DFT results

| Formula | Case | Functional | new Si-Si bond length in the product [Å] | Si–H distance for the bond formed in the reaction, in the product [Å] |
|---|---|---|---|---|
| H-covered Si(001)-2×1 with rebonded SB steps | reaction Si2H6(g) + H* → Si2H5* + H2(g) (exchange with a surface group; the molecule's Si atom gives one of its own H atoms to the leaving group, and takes the surface's) at a surface Si atom that is rebonded to a step, 4.73 nm² cell | r2SCAN+rVV10 | 2.35 | 1.49 |